C$_{2}$H$_{4}$/Rh(211)
functional: RPBE//rev-vdW-DF2
remark: the same calculation in rev-vdW-DF2 missed its lab check on binding energies
harmonic free energy of adsorption at 10 Pa (200 °C): 0.25 eV
harmonic free energy of adsorption at 10 Pa (300 °C): 0.49 eV
harmonic free energy of adsorption at 10 Pa (400 °C): 0.73 eV

(110)-oriented IrAl with Al(N(CH$_{3}$)$_{2}$)2Cp adsorbed on its Al/Ir-terminated surface
functional: RPBE//rev-vdW-DF2
remark: the same calculation in rev-vdW-DF2 missed its lab check on binding energies
harmonic free energy of adsorption at 10 Pa (200 °C): 0.42 eV
harmonic free energy of adsorption at 10 Pa (300 °C): 0.78 eV
harmonic free energy of adsorption at 10 Pa (400 °C): 1.13 eV

CF3CHO adsorbed on Ru(0001)
functional: optB88-vdW//rev-vdW-DF2
remark: the same calculation in rev-vdW-DF2 missed its lab check on binding energies
harmonic free energy of adsorption at 10 Pa (200 °C): -0.21 eV
harmonic free energy of adsorption at 10 Pa (300 °C): 0.08 eV
harmonic free energy of adsorption at 10 Pa (400 °C): 0.36 eV

Mo(C$_{6}$H$_{6}$)$_{2}$ adsorbed on the Si-terminated (10$\bar{1}$1) surface of hexagonal MoSi$_{2}$
functional: optB88-vdW//rev-vdW-DF2
remark: the same calculation in rev-vdW-DF2 missed its lab check on binding energies
harmonic free energy of adsorption at 10 Pa (200 °C): -0.07 eV
harmonic free energy of adsorption at 10 Pa (300 °C): 0.17 eV
harmonic free energy of adsorption at 10 Pa (400 °C): 0.42 eV

Zn(C$_{2}$H$_{5}$)F/Mo(110)
functional: optB88-vdW//rev-vdW-DF2
remark: the same calculation in rev-vdW-DF2 missed its lab check on binding energies; some starts fell apart, so it may be short-lived
harmonic free energy of adsorption at 10 Pa (200 °C): -0.58 eV
harmonic free energy of adsorption at 10 Pa (300 °C): -0.31 eV
harmonic free energy of adsorption at 10 Pa (400 °C): -0.05 eV

SiO adsorbed on Si-terminated tetragonal WSi2(112)
functional: optB88-vdW//rev-vdW-DF2
remark: the same calculation in rev-vdW-DF2 missed its lab check on binding energies
harmonic free energy of adsorption at 10 Pa (200 °C): -1.10 eV
harmonic free energy of adsorption at 10 Pa (300 °C): -0.86 eV
harmonic free energy of adsorption at 10 Pa (400 °C): -0.61 eV

Ir(MeCp)(cod) adsorbed on Ir(211), cod: 1,5-cyclooctadiene
functional: RPBE//rev-vdW-DF2
remark: the same calculation in rev-vdW-DF2 missed its lab check on binding energies
harmonic free energy of adsorption at 10 Pa (200 °C): 0.36 eV
harmonic free energy of adsorption at 10 Pa (300 °C): 0.69 eV
harmonic free energy of adsorption at 10 Pa (400 °C): 1.01 eV

CH$_{3}$F/Cu(111)
functional: rev-vdW-DF2
remark: this method missed its lab check on binding energies
harmonic free energy of adsorption at 10 Pa (200 °C): 0.79 eV
harmonic free energy of adsorption at 10 Pa (300 °C): 0.98 eV
harmonic free energy of adsorption at 10 Pa (400 °C): 1.17 eV

PF$_{3}$ adsorbed at the (011) face of IrSi with Si termination (axis convention b < a < c)
functional: optB88-vdW//rev-vdW-DF2
remark: the same calculation in rev-vdW-DF2 missed its lab check on binding energies
harmonic free energy of adsorption at 10 Pa (200 °C): 0.02 eV
harmonic free energy of adsorption at 10 Pa (300 °C): 0.27 eV
harmonic free energy of adsorption at 10 Pa (400 °C): 0.52 eV

HCHO on a C54 TiSi$_{2}$(131) surface terminated by both Si and Ti atoms (indexed with a < b < c)
functional: r2SCAN+rVV10//rev-vdW-DF2
remark: the same calculation in rev-vdW-DF2 missed its lab check on binding energies
harmonic free energy of adsorption at 10 Pa (200 °C): -1.15 eV
harmonic free energy of adsorption at 10 Pa (300 °C): -0.89 eV
harmonic free energy of adsorption at 10 Pa (400 °C): -0.63 eV

adsorbed CH$_{3}$CHCH$_{2}$ on Al/Co-terminated CoAl(110)
functional: r2SCAN+rVV10//rev-vdW-DF2
remark: the same calculation in rev-vdW-DF2 missed its lab check on binding energies; the slab's lower magnetic state isn't used
harmonic free energy of adsorption at 10 Pa (200 °C): -0.35 eV
harmonic free energy of adsorption at 10 Pa (300 °C): -0.08 eV
harmonic free energy of adsorption at 10 Pa (400 °C): 0.19 eV

adsorbed Al(CH$_{3}$CH(CH$_{2}$)CH$_{3}$)Cl$_{2}$ on the Al-terminated (110) facet of Al$_{3}$Ti
functional: RPBE//rev-vdW-DF2
remark: the same calculation in rev-vdW-DF2 missed its lab check on binding energies
harmonic free energy of adsorption at 10 Pa (200 °C): 0.62 eV
harmonic free energy of adsorption at 10 Pa (300 °C): 0.90 eV
harmonic free energy of adsorption at 10 Pa (400 °C): 1.18 eV

HiPr-amd adsorbed on Ni/Si-terminated NiSi(111), HiPr-amd: N,N'-diisopropylacetamidine
functional: optB88-vdW//rev-vdW-DF2
remark: the same calculation in rev-vdW-DF2 missed its lab check on binding energies
harmonic free energy of adsorption at 10 Pa (200 °C): -0.76 eV
harmonic free energy of adsorption at 10 Pa (300 °C): -0.42 eV
harmonic free energy of adsorption at 10 Pa (400 °C): -0.08 eV

SiH$_{3}$OC(CH$_{3}$)(CHC(CH$_{3}$)(O)) adsorbate on the Si-terminated (111) surface of CoSi$_{2}$
functional: r2SCAN+rVV10//rev-vdW-DF2
remark: the same calculation in rev-vdW-DF2 missed its lab check on binding energies; a lower, chelated state may have been missed
harmonic free energy of adsorption at 10 Pa (200 °C): 0.04 eV
harmonic free energy of adsorption at 10 Pa (300 °C): 0.33 eV
harmonic free energy of adsorption at 10 Pa (400 °C): 0.63 eV

adsorbed PF$_{3}$ on Co/Si-terminated CoSi(100)
functional: RPBE//rev-vdW-DF2
remark: the same calculation in rev-vdW-DF2 missed its lab check on binding energies
harmonic free energy of adsorption at 10 Pa (200 °C): -0.01 eV
harmonic free energy of adsorption at 10 Pa (300 °C): 0.24 eV
harmonic free energy of adsorption at 10 Pa (400 °C): 0.48 eV

Al(N,N'-diisopropylacetamidinato)Cl$_{2}$ on Al/Ni-terminated NiAl(110), iPr-amd: N,N'-diisopropylacetamidinate
functional: optB88-vdW//rev-vdW-DF2
remark: the same calculation in rev-vdW-DF2 missed its lab check on binding energies
harmonic free energy of adsorption at 10 Pa (200 °C): 0.28 eV
harmonic free energy of adsorption at 10 Pa (300 °C): 0.61 eV
harmonic free energy of adsorption at 10 Pa (400 °C): 0.93 eV